Computed values

a-SiO2 with an OH site density of 4.1 sites/nm², reaction C6H4N3* + H* → benzotriazole at a full inhibitor layer of benzotriazole (bound by benzotriazole + OH* → C6H4N3* + H2O; 2.1 per nm²), 1.45 nm² supercell by r2SCAN+rVV10 (remark: one patch of a glass that a learned potential made; the saddle covers only part of the step; the slab has a lower form) -> H-N distance at the transition state (a bond that the reaction forms) 1.19 Å, O-Si distance at the transition state (a bond that the reaction forms) 2.20 Å, O-H distance at the transition state (a bond that the reaction breaks) 1.27 Å, N-Si distance at the transition state (a bond that the reaction breaks) 1.87 Å, lower bound on the transition state's imaginary frequency 638 cm-1, zero-point correction to the activation barrier -0.11 eV